Simulation summary

Cd₇S₂Se₂Te₃ in C2/m by r2SCAN => cell volume per atom 24.5 Å³/atom
As₂Bi₃Ga₃In₂ in Imm2, -1.5% (001) biaxial strain by SevenNet-0 (machine-learned potential) => strain energy 1.859 meV atom⁻¹, avg. in-plane stress (+ = tension) -0.627 GPa
BiBr₃ in P2₁/c, under uniaxial strain of +1% in the [010] direction, other dimensions fixed by PBE0@PBE => theoretical E_g^dir 4.122 eV
chalcopyrite AgAlSe2 in I-42d, +1% biaxial strain in the (001) plane by PBEsol => theoretical VBM–CBM gap 1.04 eV; vs lab value: unstrained AgAlSe2 (chalcopyrite, I-42d): band gap = 2.55 eV
Au4InSn2Sb in I4/mmm by r2SCAN => formation energy from the elements -0.10 eV atom⁻¹
CNORb in R3m by vdW-DF2 => lowest ω_opt(Γ) (< 0 if imaginary) 116.3 cm-1
Sc3IrCu2Al3 in P-62m by MACE-MPA-0 (machine-learned potential) => second-order elastic constant C44 61.04 GPa, Voigt-Reuss-Hill Poisson ratio ν_VRH 0.298, aggregate compressional wave velocity V_P 5.057 km/s, S-wave velocity of the polycrystalline material 2.711 km/s, Debye temperature Θ_D from the average sound velocity 348.9 K
O₅Sn₂Te in P4̄2₁c by r2SCAN => m_e* 2.52 m_e
PbZn3Se2Te2 in Pmm2 by PBEsol => cell volume per atom 28.7 Å³/atom
Ni₂O₆Sr in P3̄1m by r2SCAN => B_0 114 GPa
As₄CaNiPdSr in P1 by PBEsol => electronic DOS in a window of about ±0.4 eV centered on the Fermi energy 0.372 states/eV per atom
As₄BIn₃ in Imm2 by r2SCAN => formation energy from the elements 0.11 eV atom⁻¹
BaLiSScSe₂ in Cmcm by AM05 (remark: doubtful: it includes the strain energy of another functional's geometry) => formation energy from the elements -1.89 eV atom⁻¹
rock-salt BaS in Fm-3m, +2.4% biaxial strain in the (111) plane by HSE06 => theoretical E_g^dir 3.272 eV; vs lab value: unstrained BaS (NaCl structure, Fm-3m): smallest direct gap = 3.94 eV (2 K, at X)
Li2TaO3 in C2/m, C2/m order by SevenNet-l3i5 (machine-learned potential) => VRH shear modulus G 43.83 GPa, VRH Young's modulus 110.5 GPa, Voigt-Reuss-Hill Poisson ratio ν_VRH 0.261, aggregate compressional wave velocity V_P 4.500 km/s, S-wave velocity of the polycrystalline material 2.561 km/s, Debye temperature Θ_D from the average sound velocity 392.6 K
ordered In₀.₇₅Al₀.₂₅P in R3̄m by PBEsol => formation energy from the elements -0.09 eV atom⁻¹